formula & symmetry & method & result \\
\hline
Rb2MgBe2Se4 & C2/m & r²SCAN & hole mass (along b) 0.31 m_e; hole mass (at 4° from the normal to the bc plane) 14 m_e; hole mass (at 4° from c) 33 m_e \\
C10H8BrN & P21/c & r2SCAN+rVV10 & hole mass (at 5° from [10−1]) 9.5 m_e; hole mass (along b) 12 m_e; hole mass (at 19° from [101]) 15 m_e \\
GaTiV2O6 & R3 & r2SCAN+U & hole mass (in the ab plane) 8.0 m_e \\
La2H4Se & R-3m & r²SCAN & hole mass (in the ab plane) 0.38 m_e; hole mass (along c) 10 m_e \\
PbAt2 & R-3m & r2SCAN+rVV10 & hole mass (in the ab plane) 0.90 m_e; hole mass (along c) 0.46 m_e \\
Ca5CoO6 & C2/m & r2SCAN+U & hole mass (at 17° from c) 2.0 m_e; hole mass (at 17° from the normal to the bc plane) 4.9 m_e; hole mass (along b) 6.1 m_e \\
Na2Ag2USe4 & C2/m & r²SCAN & hole mass (along b) 0.59 m_e; hole mass (at 12° from the normal to the ab plane) 9.1 m_e; hole mass (at 12° from a) 20 m_e \\
Sr2ClF3 & P-3m1 & r²SCAN & hole mass (in the ab plane) 5.7 m_e; hole mass (along c) 1.8 m_e \\
thorium tritelluride & Cmcm & r2SCAN+rVV10 & hole mass (along c) 0.93 m_e; hole mass (along a) 1.4 m_e; hole mass (along b) 2.0 m_e \\
zinc aluminum selenide & P-42m & r²SCAN & hole mass (in the ab plane) 0.69 m_e; hole mass (along c) 2.3 m_e \\
KAgBaCl4 & P2_1/m & r2SCAN+rVV10 & hole mass (along b) 0.80 m_e; hole mass (at 18° from [101]) 24 m_e; hole mass (at 7° from [10−1]) 38 m_e \\
GdHI2 & P63/mmc & r2SCAN+rVV10 & hole mass (in the ab plane) 1.4 m_e; hole mass (along c) 0.91 m_e \\
CsMg(NH)(NH2) & Pnma & r²SCAN & hole mass (along b) 0.70 m_e \\
TlYO3 & R-3 & r²SCAN & hole mass (in the ab plane) 3.1 m_e; hole mass (along c) 3.3 m_e \\
VP2O7 & P2_1 & r2SCAN+U & hole mass (at 18° from the normal to the bc plane) 4.0 m_e; hole mass (along b) 4.8 m_e; hole mass (at 18° from c) 7.8 m_e \\
C11H8N4O7 & P-1 & r2SCAN+rVV10 & hole mass (along a) 2.0 m_e \\
BiSiF7 & P2_1 & r²SCAN & hole mass (at 18° from the normal to the ab plane) 1.3 m_e; hole mass (along b) 2.8 m_e; hole mass (at 18° from a) 10 m_e \\
Ba6As2SeS & P2_1/c & r2SCAN+rVV10 & hole mass (along b) 1.1 m_e; hole mass (at 10° from a) 1.4 m_e; hole mass (at 10° from the normal to the ab plane) 2.4 m_e \\
InGaSnO5 & P2/m & r²SCAN & hole mass (along b) 6.4 m_e; hole mass (at 12° from the normal to the bc plane) 14 m_e; hole mass (at 12° from c) 27 m_e \\
Na3CuBr4 & I-42m & r2SCAN+rVV10 & hole mass (in the ab plane) 38 m_e \\
PuCl4F & I4/m & r2SCAN+rVV10 & hole mass (in the ab plane) 5.2 m_e; hole mass (along c) 14 m_e \\
AgTa(PO4)2 & C2/m & r²SCAN & hole mass (at 2° from the normal to the ab plane) 6.7 m_e; hole mass (at 2° from a) 11 m_e; hole mass (along b) 19 m_e \\
LiVSeS & P63mc & r²SCAN & hole mass (in the ab plane) 1.8 m_e; hole mass (along c) 20 m_e \\
C14H11FN2O3 & Cc & r2SCAN+rVV10 & hole mass (at 3° from the normal to the ab plane) 0.72 m_e; hole mass (at 3° from a) 9.2 m_e \\
FeZr6Cl14 & Cmce & r2SCAN+rVV10 & hole mass (along c) 2.1 m_e; hole mass (along a) 2.9 m_e; hole mass (along b) 3.4 m_e \\
C14H18N4Se2 & P-1 & r2SCAN+rVV10 & hole mass (at 27° from [11−1]) 3.2 m_e; hole mass (at 25° from the normal to the ac plane) 7.6 m_e \\
Lu2PoS2 & Immm & r2SCAN+rVV10 & hole mass (along a) 0.13 m_e; hole mass (along c) 0.76 m_e; hole mass (along b) 1.5 m_e \\
SrCe2ZnN4 & Cmcm & r²SCAN & hole mass (along a) 0.97 m_e; hole mass (along b) 1.4 m_e; hole mass (along c) 6.6 m_e \\
SrAgTeF & P4/nmm & r²SCAN & hole mass (in the ab plane) 0.46 m_e \\
RbTl2WF6 & C2/m & r2SCAN+U & hole mass (at 12° from the normal to the ab plane) 10 m_e; hole mass (along b) 28 m_e \\
Ba5Y8Mn4O21 & I4/m & r2SCAN+U & hole mass (in the ab plane) 45 m_e; hole mass (along c) 24 m_e \\
C13H16AgBrN2 & P-1 & r2SCAN+rVV10 & hole mass (at 6° from a) 6.8 m_e; hole mass (at 4° from the normal to the ac plane) 14 m_e; hole mass (at 5° from the normal to the ab plane) 44 m_e \\